Computed values

Formula, Space group, Functional, Volume [Å³ per atom]
tetragonal Fe5Co3Pt2, P4/mmm, PBE, 12.6